- [Fe(C$_{5}$H$_{8}$NO$_{4}$)(OH)(H$_{2}$O)$_{3}$]⁺(aq), octahedral, sextet, ligand bound by 1 amine N and 1 carboxyl O, protonated at carboxyl O; ligand, in any protonation state: L-glutamate: ωB97M-V/SMD//B3LYP-D4 with no outer waters intrinsic atomic orbital charge on Fe 1.89 e, intrinsic atomic orbital charge on the L-glutamate ligand -0.55 e, mean intrinsic atomic orbital charge per water ligand 0.09 e, intrinsic atomic orbital charge on the hydroxide ligand -0.60 e, intrinsic atomic orbital charge on the most positive H 0.442 e, spin population on Fe 4.29